Compound & Space group & Case & Theory & Remark & Result \\
\hline
amorphous ZrO$_2$ on an amorphous Al$_2$O$_3$ substrate & - & Zr atom (bonded to 6 O at 2.04 to 2.16 Å; 2.4 Å from the defect's centre; 2.8 Å into the amorphous ZrO2 from the interface) at an O vacancy (charge +2; 1.9 Å into the amorphous ZrO2 from the interface) in a stack & HSE06 & one small model of the interface; includes a wider rearrangement of the stack; atoms move off their sites; the defect has rebonded away from its first site & ground-state intrinsic atomic orbital (IAO) charge on the zirconium atom 1.63 e \\
diffusive transport of fluorine along the Rh(111)/TiN(111) coincidence interface (TiN terminated by N) & - & 16:13 supercell match, relative rotation 13.9°, with the strain (-0.4% and -0.4%) applied to TiN & RPBE & the same calculation in r2SCAN missed its lab check; an idealized interface & F–V pair migration energy along [-101] (Rh sites) 1.66 eV; F–V pair migration energy along [1-21] (Rh sites) 1.66 eV \\
(Na, F) co-substituted perovskite BaTiO$_3$ (1 Na on Ba sites and 1 F on O sites per 8 formula units) & - & most stable configuration found, fully relaxed, P1 symmetry, pseudocubic a ≤ b ≤ c, clamped single-domain values at 0 K & PBEsol & the same calculation in r2SCAN+rVV10 missed its lab check; a very soft mode makes the permittivity uncertain along one axis; functionals disagree over twofold along one direction; functionals give different space groups; the cell is polar, so this may be a frozen ferroelectric's response & lowest principal static dielectric constant 30.0; median eigenvalue of the static permittivity tensor ε$_s$ 53.4; static relative permittivity ε$_r$ (maximum principal value) 640 \\
β-ZrF4(100) with one added ZrF4 unit & - & ligand transfer F* + SiCl4 → Cl* + SiFCl3, which hands Cl to the added Zr atom (originally bonded to 6 F; already with 1 Cl in place of as many F), 1.54 nm² cell & RPBE//r2SCAN+rVV10 & not checked against measurements & pre-reaction adsorption energy, negative for a bound state 0.73 eV; reaction energy from the separated reactants to the separated products 0.12 eV; energy of the adsorbed product state with respect to the separated reactants 0.41 eV; product desorption energy -0.30 eV; reaction energy from the separated reactants to the separated products, in the surface's lowest form found -0.07 eV \\
ceria (CeO2) & Fm-3m & Er on Ce's site, with the pure elements as reservoirs & rev-vdW-DF2 with HSE06 band edges & the guest's 4f shell is frozen; not checked against measurements & formation energy for E$_F$ in the middle of the band gap 1.27 eV; favored charge state for the Fermi level at the gap center -1 e \\
amorphous gallium-zinc oxide (1:1 Ga:Zn) & - & Zn atom (bonded to 4 O at 1.92 to 1.98 Å), sample 8, generated by quenching, no defect introduced & HSE06 on r2SCAN geometries & such values missed their lab check; a learned potential made the glass & ⁶⁷Zn quadrupole coupling constant (C_Q) 14.2 MHz \\
elementary step SiCl$_4$* → SiCl$_3$* + Cl* on the Ir-precovered (19.1 per nm²) Si-terminated IrSi(011) surface, axes b < a < c & - & cell cross-section 1.57 nm^2 & harmonic transition-state theory on r2SCAN+rVV10//rev-vdW-DF2 & the same calculation in rev-vdW-DF2 missed its lab check on clean surfaces' barriers; the surface itself rearranges; may be too fast, as any rise to the separated fragments isn't counted & base-10 logarithm of the forward reaction rate constant in s⁻¹ at 200 °C 9.8; base-10 logarithm of the forward reaction rate constant in s⁻¹ at 300 °C 10.2; base-10 logarithm of the forward reaction rate constant in s⁻¹ at 400 °C 10.5 \\
water-induced Si–Ge bond scission in aqueous SiH$_2$(GeH$_3$)-GeH$_3$ (a molecular model of SiGe) & - & model with 4 extra explicit waters, reacting directly in pure water without forming an adduct & ωB97M-V/SMD//B3LYP-D4 & this method missed its lab check & ΔE$_{elec}$ of the reactant complex vs. separated reactants -26.5 kJ mol⁻¹; electronic energy of the first transition state relative to the separated reactants (Si-O forms, Si-Ge breaks and H transfer) 63.7 kJ/mol; ΔE$_{elec}$(separated reactants → IM, bond cleaved, new group on the centre) 47.1 kJ mol⁻¹; electronic energy of the transition state involving 2 hydrogen transfers (TS2) referenced to the infinitely separated reactants 67.7 kJ mol⁻¹; product complex (PC) electronic energy relative to infinitely separated reactants -70.3 kJ mol⁻¹ \\
niobium nitride (Nb$_4$N$_3$) & I4/mmm & Ge on the Nb site, lowest of the nonequivalent sites, elemental-reference or zero-vacancy-energy bounds for the rich limits, equilibrium with other compounds disregarded & r2SCAN & not checked against measurements & solution energy of Ge under Nb-rich conditions, relative to bulk Ge 2.92 eV; solution energy of Ge under N-rich conditions, relative to bulk Ge 1.29 eV \\
orthorhombic (Pca2_1) Hf$_{0.5}$Zr$_{0.5}$O$_2$(111) ferroelectric capacitor with Ru(0001) electrodes at zero bias & - & 6 cation planes thick, ordered alloy, hcp Ru strained to fit the film, abrupt single-domain model, polarization counted from cubic fluorite, with V in place of all the outermost cations and 1/2 O added for each outermost cation at its top interface, polarized toward the top interface, planes counted from the interface that the polarization points away from & r2SCAN+rVV10 & not checked against measurements; the film became distorted at an interface & average Bader charge of the cations in cation plane 1 2.58 e; average Bader charge of the cations in cation plane 2 2.67 e; average Bader charge of the cations in cation plane 3 2.67 e; average Bader charge of the cations in cation plane 4 2.67 e; average Bader charge of the cations in cation plane 5 2.67 e; average Bader charge of the cations in cation plane 6 2.10 e \\
Li/Ti co-doped rocksalt GaN with 12.5% Li and 25% Ti on the cation sites & - & fully relaxed, single Ga$_{30}$Ti$_{12}$Li$_6$N$_{48}$ SQS & PBEsol & not checked against measurements & unit-cell edge length a 4.231 Å \\
monoclinic hafnium oxide & - & Al on the Hf site next to Cu at an interstitial site, charge +1, spin 1/2, about C1 symmetry, nucleus: Cu with 5 O at 1.90 to 2.30 Å, 1 Al at 2.49 Å and 1 Hf at 2.69 Å, part of the defect and with the most spin & HSE06 & transition-metal guests' couplings missed their lab check; the orbital term is left out, and may be large & dipolar ⁶³Cu hyperfine coupling A$_{dip}$ (A∥ = A$_{iso}$ + 2A_dip) -266 MHz \\
2H-aluminum nitride & - & Y on the Al site next to Zn on the Al site, lowest-energy configuration for each charge state & r2SCAN & not checked against measurements & charge-state -1 relaxation volume, Fermi level pinned to the valence band edge 16.3 Å3; trace of the relaxation volume tensor for q = -1, E$_F$ at the CBM 9.5 Å3; change in formation energy per unit tensile biaxial strain in the (001) plane for charge state -1 with the Fermi level at the valence band maximum -478 meV/%; minimum ∂E$_{form}$/∂ε over orientations, uniaxial tension along [100] with lateral relaxation, charge state -1, Fermi level at E$_v$ -172 meV/%; strain coefficient of the formation energy (tension positive) for uniaxial loading along [100] with free lateral relaxation, most positive over orientations, charge -1, Fermi level at E$_V$ -166 meV/% \\
Ti (titanium) & P6$_3$/mmc & interstitial Zn diffusion & optB86b-vdW on r2SCAN geometries & not checked against measurements & dissolution energy of Zn at the rate-limiting saddle point (reference: bulk zinc) 2.38 eV; energy of the true interstitial relative to the lowest-energy configuration, in which it occupies a host site 0.44 eV \\
InGaZnO$_4$ (IGZO) & P2/m & Hf on the In site next to W on the In site, cation-ordered, two In sites, one 6-fold O-coordinated at a mean 2.19 Å, the other 6-fold O-coordinated at a mean 2.19 Å, total moment 1 μB (charge +3) and 2 μB (charge +2), metastable at charge +2 & r2SCAN & the pair isn't bound at some charges; such energies were too low in their lab check & vertical photoionization energy for electron emission from charge state +2 0.99 eV; vertical emission energy for radiative hole capture at charge state +2 0.80 eV \\
ordered Hf$_{0.5}$Zr$_{0.5}$O$_2$ & Pc & Al on the Hf site next to Ti on the Hf site, polar orthorhombic phase, Hf and Zr in alternate (001) planes, charge 0, spin 1/2, about C1 symmetry, nucleus: Ti with 7 O at 1.84 to 2.71 Å, part of the defect, 2.71 Å from the atom with the most spin & HSE06 & not checked against measurements; a lower, rearranged state exists & ⁴⁷Ti quadrupolar coupling constant 47.1 MHz; EFG asymmetry parameter η 0.33 \\
O interstitial near the amorphous HfO$_2$/amorphous InGaZnO$_4$ interface & - & depth 0.0 Å in amorphous HfO$_2$ measured from interface 1, 2 O bonds in the +2 charge state, 1 Ga + 1 Hf + 1 Zn bonds in the -2 charge state & HISS & one site in one model; its depth differs with its charge; the same calculation in HSE06 missed its lab check & +2/+1 trap level above the valence band edge of amorphous InGaZnO$_4$ 1.33 eV \\
Y_Ta in a-TaC & - & mean value over the sites sampled & RPBE on r2SCAN geometries & not checked against measurements; a learned potential made the glass; some hops end in hardly any well; some hops differ from the host atom's; sites were chosen for an easy hop of the host's atom & E$_a$(vacancy hop) − E$_a$(Ta self-hop), from barrier difference minus vacancy binding -1.58 eV \\
amorphous In-Ga-Zn oxide (In:Ga:Zn = 3:1:1) & - & O atom (bonded to 3 In and 1 Ga; 3.99 Å from the defect) at an O vacancy (charge +2; the missing O was bonded to 2 In and 1 Ga; nearest metals Ga at 1.8 Å, In at 2.0 Å, In at 2.5 Å, In at 3.4 Å and Zn at 3.5 Å) & HSE06 on r2SCAN geometries & such values missed their lab check; a learned potential made the glass; includes a lasting rearrangement of the glass & ¹⁷O QCC (C_Q) -1.68 MHz \\
Ga_Si near the interface of the Si$_3$N$_4$-capped polar faces of GaN & - & amorphous Si$_3$N$_4$ on GaN(0001) (Ga face), interface no. 1, 5.6 Å from the interface into the Si$_3$N$_4$, site with 4 N nearest neighbours & HSE06 & one site in one model; includes a wider rearrangement of the stack; involves a charge at which the stack's own anions bond to each other; its depth differs with its charge; this method missed its lab check; includes rebonding & configuration coordinate displacement ΔQ for the +1/-1 transition 24.1 amu^½ Å \\
thermal ALD of Ni on Ni(111) from Ni(tmeda)Cl2, then AlH3(N(CH3)3) & - & doses: 10 Pa for 2 s then 100 Pa for 10 s, with 5 s purges, tmeda: tetramethylethylenediamine & a mean-field microkinetic model on r2SCAN+rVV10//rev-vdW-DF2 (worse than guessing on published processes) & this model missed its lab check; the model has no sink for the precursor's carbon, so any that stays limits growth; the precursor may be bound too weakly, as this method favours another spin; the cycles deposit an excess of the co-reactant's metal, off the film's composition, with solid NiAl favoured; the co-reactant alone keeps depositing its own metal & net Ni growth per cycle at 300 °C 0.75 atoms/nm²; net Ni growth per cycle at 400 °C 1.6 atoms/nm² \\
gas-phase ion-pair formation e⁻ + AuMe(PF3) → AuMe⁺ + PF3⁻ + e⁻ & - & - & CCSD(T)//ωB97X-D3(BJ) & not checked against measurements & thermochemical reaction threshold ΔE(0 K) 11.35 eV \\
amorphous gallium-zinc oxide (2:1 Ga:Zn) & - & Ga atom (bonded to 4 O; 3.96 Å from the defect) at an O vacancy (charge 0; the missing O was bonded to 3 Ga; nearest metals Ga at 1.4 Å, Ga at 1.9 Å, Ga at 2.7 Å, Zn at 3.2 Å and Ga at 3.5 Å) & LAK on r2SCAN geometries & such values missed their lab check; a learned potential made the glass & ⁷¹Ga C_Q 14.2 MHz \\
product complex (PC) for the ligand exchange WBr5(g) + Al(CH3)2Cl(g) → WBr4Cl(g) + Al(CH3)2Br(g) & - & spin multiplicity 2 & r2SCAN-D4//ωB97X-D3(BJ) & not checked against measurements; strong spin-orbit coupling is left out & H$_{rel}$ (298 K, separated reactants as zero) -88.9 kJ mol⁻¹ \\
dimerized Si(100) (2×1) with a monolayer of H, one on each dimer atom & - & surface Si atom (bonded to H and 2 Si, and to O of the adsorbate; 0.1 Å above the adsorbate-free surface's top heavy atom) beside reacted MoOCl4 (split into Cl4Mo (on H) and O (on Si)), surface coverage 0.85 nm⁻² & r2SCAN+rVV10 & other products may be lower & r(Si-H) 1.49 Å; d(Si–Si) 2.35 Å; Si–O bond length to the adsorbate 1.66 Å \\
a shorted capacitor of polar (Pca21) Hf0.5Zr0.5O2 (001) between O-ended IrO2(100) electrodes & - & 8 cation planes thick, ordered alloy, rutile IrO2 strained to fit the film, abrupt single-domain model, polarization counted from cubic fluorite, with 1/2 O added and 1/2 H added for each outermost cation at its top interface, polarized toward the top interface & PBEsol on r2SCAN+rVV10 geometries & not checked against measurements; sensitive to spin; the reference film became distorted at an interface & top-contact Schottky barrier for electrons minus that of the stoichiometric contact 1.81 eV \\
Ru(0001) with a quarter monolayer of atomic oxygen adsorbed at hcp hollows in a (2×2) arrangement & - & intact adsorbed SiH2(NEt2)2, surface coverage 0.57 nm⁻² & r2SCAN on r2SCAN+rVV10 geometries & partly dissociated, with a bond stretched by over 18%; at best metastable, as a reacted form is lower; a bond of the surface opens & Φ (with adsorbate) 4.13 eV \\
AlI$_4$* dissociating to AlI$_3$* + I* on Al/Cu-terminated η2-CuAl(001) (b < c < a) & - & - & rev-vdW-DF2 & this method puts whole depositions too far uphill & energy of reaction with all species adsorbed separately -0.10 eV \\
Zn_Sn paired with an adjacent V_S in unsupported monolayer 1T-SnS$_2$ & - & - & r2SCAN+rVV10 + spin-orbit coupling & such values missed their lab check & (0/−) thermodynamic transition level above the valence band edge 2.18 eV; (0/−) thermodynamic transition level below the conduction band edge -0.23 eV; (0/-1) transition level referenced to vacuum -4.93 eV; (−/2−) thermodynamic transition level above the valence band edge 2.59 eV; (−/2−) thermodynamic transition level below the conduction band edge -0.64 eV; (-1/-2) transition level referenced to vacuum -4.52 eV \\
hexagonal lanthanum oxide & P-3m1 & interstitial Pd diffusion, path: the lowest for long-range travel within one plane, charge 0 & PBEsol & a rival form or path lies close; not checked against measurements & pressure derivative of the migration barrier, dE_m/dP -3.9 Å3; ∂E$_m$/∂ε$_{biax}$ in the (001) plane, tensile strain positive 20 meV/%; lowest (signed) strain coefficient of the migration energy among orientations, under uniaxial tension along [100] -13 meV/%; upper limit over orientations of the slope of hopping barrier versus tensile strain, uniaxial loading along [100] 39 meV/% \\
Ti$_2$CN & I4$_1$/amd & vacancy-mediated Bi diffusion, atomically ordered alloy, impurity substituting for titanium and paired with a vacant titanium site & optB86b-vdW on r2SCAN geometries & the same calculation in r2SCAN missed its lab check; diffusion in real samples may be far faster & Q with thermal equilibrium vacancies (relative to bulk Ti) 9.63 eV \\
PtSe$_2$ under ZrSSe (Se-Zr-S from the bottom), AbC AcB-stacked bilayer & - & bottom-up stacking notation, uppercase anions, strained into a commensurate 1×1 cell & r2SCAN+rVV10 & not checked against measurements & interlayer distance between facing atomic planes 3.144 Å; ΔV (top vacuum − bottom vacuum) 163.1 mV; rigid-layer shear mode frequency 13.4 1/cm; layer-breathing phonon frequency with the layers treated as rigid 28.5 1/cm; Δn$_e$ transferred from the lower to the upper layer -3.11 ×10¹² cm⁻² \\